DFT results

ScGaO3 [R32, rhombohedral] was studied in DFT-PBEsol, where its B0 equals 201 GPa. A (100) slab of PdSeS [Pca21, orthorhombic] (8.8 Å film) was studied in DFT-PBEsol, where its VBM depth below vacuum equals 4.87 eV. A two-dimensional crystal of GeBi2Te4 [R3m, rhombohedral] (1 layer) was studied in hybrid DFT (HSE06), where its calculated minimum direct band gap equals 0.852 eV. Measurements on bulk GeBi2Te4 (R-3m) find a band gap of 0.23 eV. Within DFT-PBE, the (010) surface of CrWB2 [Amm2] (7.6 Å film) (remark: doubtful) is found to have a surface energy of 3.89 J/m^2. A (110) slab of chalcopyrite CuInSe2 [I-42d, tetragonal] (10.2 Å film) was studied in PBE+D3(BJ) (remark: doubtful: it includes the strain energy of another functional's geometry), where its surface energy equals 0.57 J/m^2. Within DFT-PBE, a neutral Si vacancy (site 1 of 4) in Si3C2Ge [Pmm2] (24-atom cell) is found to have a near-Fermi-level density of states (DOS, window half-width ≈ 0.4 eV) of 0.135 states/eV per atom. Within DFT-PBE, a (110) slab of ZrTi2N2O [I4mm, tetragonal] (4.4 Å film) (remark: doubtful: it includes the strain energy of another functional's geometry) is found to have a surface energy of 1.02 J/m^2. N incorporated on the C sublattice (next to 4 Si) in HfSi4C5 [I-4, tetragonal] (1 in 20) was studied in DFT (r2SCAN), where its substitution energy E_sub equals -0.38 eV. Within DFT (r2SCAN), a neutral O interstitial in Si [Ia-3] (32-atom cell) is found to have a maximum displacement of a host atom from its unrelaxed position of 0.390 angstrom. Within DFT (LDA), Li incorporated on the Co sublattice in CoNiGe2 [Pmc21, orthorhombic] (12.5% Li) is found to have an a-axis lattice constant of 3.255 angstrom, a b lattice parameter of 5.831 angstrom, a unit cell dimension c of 5.317 angstrom, an average of the 10 shortest interatomic distances from the doping site of 2.552 angstrom and a change in average atomic volume of 0.518 %. Within DFT-PBEsol, AlB2P2As [P3m1, trigonal] is found to have a wavenumber of the lowest-lying optical phonon at the Brillouin zone centre (negative if imaginary) of 74.66 cm⁻¹. A neutral vacant H site in CaGaGeH [P3m1, trigonal] (36-atom cell, from the pure elements) was studied in PET-OMAD-S+D3(BJ) (machine-learned potential), where its formation energy E_f equals 0.47 eV.